With DFT (PBEsol), we obtain for Au3Si in Fm-3m a volume of 16.7 Å³ per atom.
Calculations on WMoN2 in P3m1 (-0.5% uniaxial strain along [11-20]) with DFT (PBE) yield a mean transverse strain of 0.167 %.
With DFT-LDA, we obtain for a two-dimensional structure of ZrS2 (uniaxial strain εyy = +2.4%, y in-plane and ⊥ shortest lattice vector) an ionization energy of 6.37 eV.
As measured, CoPt (P4/mmm) at ambient pressure has a density of 15.7 g/cm³ (permanent-magnet alloy, 76.7 wt% Pt). Calculations on Bh CoPt (at a pressure of 4 GPa) with DFT (PBEsol) yield a lattice constant a of 2.667 Å, a lattice constant c of 4.179 Å, a density of 16.39 g/cm³, a mean distance to the nearest neighbour of 2.595 Å and a shortest distance from Pt to another atom of 2.595 Å.
Calculations on Hf2Ta2Mo5Cr3 in P63/mmc with DFT (PBE) yield a volume of 16.4 Å³ per atom.
Calculations on BiScO3 in R3c with mBJ yield a calculated smallest direct gap of 4.043 eV.
With HSE03, we obtain for Sn2HfTiO6 in I4mm (on the lattice of Ge2HfTiO6) a calculated smallest direct gap of 2.938 eV.
With DFT (PBE), we obtain for LiGaAsCl in I212121 a lattice constant a of 5.960 Å, a lattice constant b of 6.014 Å, a lattice constant c of 10.53 Å, a density of 3.290 g/cm³, a mean distance to the nearest neighbour of 2.423 Å and a shortest distance from Ga to its first shell of neighbours of 2.391 Å.